MgIn2GeN4 in Pm by r2SCAN meta-GGA → average In-site bond length (4 nearest neighbors) 2.134 Å
CdAsSe<sub>3</sub> in R-3 by rVV10 → average volume per atom 26.6 Å^3/atom
Pb6SnS7 in R-3m by PET-MAD-S 1.6 (machine-learned potential) → incompressibility 56 GPa
Ag<sub>2</sub>HgSnS<sub>4</sub> (silver mercury tin sulfide) in I-42m, -0.5% uniaxial strain along [001] by r2SCAN meta-GGA → average volume per atom 24.7 Å^3/atom
CuZn<sub>2</sub>AlS<sub>4</sub> (copper zinc aluminum sulfide) in I-42m by DFT (PBEsol) → average electron effective mass 0.19 mₑ
TaAu3 in I4/mmm by SCAN → density of electronic states g(E) within roughly 0.2 eV on either side of the Fermi level 0.332 states/eV per atom, average v<sub>F</sub> 6.136 10⁵ m/s
Ca<sub>2</sub>VO<sub>3</sub> (calcium vanadium oxide) in C2/m by DFT (PBEsol) → incompressibility 142 GPa
cinnabar (HgS), +3% biaxial strain in the (0001) plane by r2SCAN+D3(BJ) → E<sub>strained</sub> − E<sub>unstrained</sub> 4.316 meV atom⁻¹, mean in-plane stress σ<sub>∥</sub> (positive = tensile) 0.943 GPa
HfPd2O6 in P-31m by r2SCAN+rVV10 → direction-averaged hole mass m<sub>h</sub> (harmonic mean) 1.355 mₑ
TlNa<sub>2</sub>KBrCl<sub>3</sub> in Pm, -3% biaxial strain in the (001) plane by CAM-B3LYP → theoretical E<sub>g</sub> 7.00 eV
TiAg2Au in Fmmm by BEEF-vdW → average volume per atom 17.9 Å^3/atom
Ta<sub>4</sub>Ge<sub>3</sub>P in C2 by r2SCAN meta-GGA → density of electronic states g(E) within roughly 0.4 eV on either side of the Fermi level 0.647 states/eV per atom, highest phonon frequency at q = 0 for the cell used in the calculation 353.9 cm-1